Calculated properties

| formula | theory | remark | thermochemical threshold at 0 K [eV] |
|---|---|---|---|
| dissociative attachment process e + SiHClI → H + SiClI⁻ in the gas phase | r2SCAN-D4//ωB97X-D3(BJ) | not checked against measurements | 0.59 |
| ionizing collision of an electron with a free WHF molecule producing WH + F⁺ + 2e | ωB97M-V//ωB97X-D3(BJ) | not checked against measurements | 23.14 |